Compound; System; Method; Remark; ⁷¹Ga quadrupolar coupling constant C_Q [MHz]
amorphous multicomponent oxide with In, Ga and Zn cations in a mole ratio of 5:1:6; "Ga atom (bonded to 4 O; 3.89 Å from the defect) at an O vacancy holding one H (charge +1; as H on metal; the missing O was bonded to 2 In and 2 Zn; nearest metals Zn at 2.0 Å, In at 2.2 Å, Zn at 2.2 Å, In at 2.3 Å and Ga at 3.7 Å)"; LAK on r2SCAN geometries; "such values missed their lab check; a learned potential made the glass"; 18.8